First-principles data

## AuIrS2 (space group R-3m)
r²SCAN results
in-plane (ab) hole effective mass: 0.96 mₑ
effective mass of holes in the c direction: 0.47 mₑ

## orthorhombic MgAu₂S₄O₁₆ (space group Fdd2, no. 43)
r²SCAN results
elastic tensor component C44: 12.7 GPa
elastic tensor component C55: 30.4 GPa
elastic tensor component C66: 22.9 GPa